Calculations on a (331)-oriented Li1 Mg2 Pd1 surface in Fm-3m with r2SCAN meta-GGA yield an electron work function of 3.49 eV.
With r2SCAN+rVV10, we obtain for a (01-13)-oriented K1 Sb1 Te2 Y2 surface in P-3m1 a surface energy of 0.52 J/m2.
Calculations on Cd1 O3 Ra2 in C2/c with HSE06 hybrid DFT yield a theoretical electronic band gap of 2.97 eV.
Calculations on Ni1 O4 Rh2 in Imma with r2SCAN+U yield an energy of the lowest non-ferromagnetic order relative to the ferromagnetic state of -4 meV per magnetic atom.
Calculations on Al1 Be1 Co1 O4 in P4122 with r2SCAN, Reuss's bound at 300 K yield a bulk modulus (Reuss bound) at 300 K calculated with r²SCAN of 226.5 GPa.
Calculations on Rb3ScTeO6 in R-3c with HSE06 hybrid DFT yield a theoretical minimum direct energy gap of 4.32 eV.
Calculations on Li1 O3 Sb1 in Pnna with HSE06 hybrid DFT yield a theoretical electronic band gap of 4.31 eV.
With r2SCAN+rVV10, we obtain for Ba1 Hf1 O4 Rb2 in P2/c a volume of 18.0 Å^3/atom.
With DFT (PBEsol), we obtain for Pt2 Si1 Tl1 in Pmmn a volume of 18.2 Å^3/atom.
Calculations on In2 Na3 S6 Sc1 in C2/m with r2SCAN meta-GGA yield a theoretical minimum direct energy gap of 2.29 eV and a theoretical band gap with SOC of 2.27 eV.
With r2SCAN meta-GGA, we obtain for Hf2 N3 Y2 in C2/m a B0 of 166 GPa.
Calculations on the (023) surface of ZrTa2N4 in Cmcm with r2SCAN meta-GGA yield an electron work function of 3.84 eV.
With r2SCAN+rVV10, we obtain for Hf1 Te1 in R-3m an E_form of -0.43 eV atom⁻¹.
Calculations on Al10 C3 N6 in R3m with r2SCAN meta-GGA yield a shear modulus G of 128 GPa and a Young's modulus (Y) of 314 GPa.
Calculations on Au1 Ti1 in P4/mmm with r2SCAN meta-GGA yield a magnetization M of 0.00 μB per atom.
With r2SCAN meta-GGA, we obtain for Ac1 In1 Pt4 in F-43m a magnetization M of 0.00 μB per atom.
Calculations on HfZrO4 in Pc with r2SCAN meta-GGA yield a magnetization M of 0.00 μB per atom.
With r2SCAN+rVV10, with faces that a learned potential relaxed and DFT didn't, we obtain for Cu2 Ge2 Se3 in I213 an E_form of a 5 nm particle from MLFF-relaxed slabs not re-relaxed in DFT of -0.033 eV atom⁻¹.
Calculations on As1 O3 Sr2 V2 in P4/nmm with r2SCAN meta-GGA yield a ρ of 5.42 g/cm^3, a cohesion energy of 5.34 eV atom⁻¹ and a DOS at EF of 0.301 per eV per atom.
With HSE06 hybrid DFT, we obtain for Cu4 K3 Rb1 Se4 in P-3m1 a theoretical electronic band gap of 1.37 eV.
Calculations on B2 H1 Mo1 Te1 Ti4 in C2/m with r2SCAN meta-GGA yield a volume of 12.5 Å^3/atom.
Calculations on Mo3S7Br4 in R-3m with HSE06 hybrid DFT yield a theoretical electronic band gap of 2.94 eV.
Calculations on Be1 S1 in Cc with r2SCAN meta-GGA yield a ρ of 2.23 g/cm^3, a formation energy with respect to competing phases of 74 meV/atom and a cohesion energy of 4.52 eV atom⁻¹. When Be1 S1 (F-43m) is measured, the cohesive energy is 4.27 eV per atom (heats of formation). When Be1 S1 (cubic, F-43m) is measured, the density is 2.36 g/cm³ (298 K).
With r2SCAN meta-GGA, we obtain for Mn1 O5 Ti2 in Cmcm a shear modulus G of 66 GPa and a Young's modulus (Y) of 176 GPa.
Calculations on Cd8 Se1 Te7 in F-43m with r2SCAN+rVV10 yield a ρ of 5.74 g/cm^3, a formation energy with respect to competing phases of 7 meV/atom and a cohesion energy of 2.45 eV atom⁻¹.
With HSE06 hybrid DFT, we obtain for Bi3AsO6 in P-1 a theoretical minimum direct energy gap of 3.85 eV.
Calculations on Co4 Fe3 Mn1 in R-3m with r2SCAN meta-GGA yield a magnetization M of 2.37 μB per atom.
With r2SCAN+rVV10, we obtain for Sr4Sn5As6 in P3m1 an E_form of -0.74 eV atom⁻¹.
With r2SCAN meta-GGA, we obtain for Cu2MgSiO4 in Pmn21 an E_form of -1.93 eV atom⁻¹.
With HSE06 hybrid DFT, we obtain for Hf2ZrTa2FeOs6Ir3Al5 in P1 a theoretical minimum direct energy gap of 1.20 eV and a theoretical band gap with SOC of 1.00 eV.
Calculations on a (10-12)-oriented Al1 N3 Sr3 surface in P63/m with r2SCAN+rVV10 yield a surface energy of 0.91 J/m2.
Calculations on Ag23 Al7 Eu1 F48 Mg1 in P1 with r2SCAN meta-GGA yield a B0 of 66 GPa.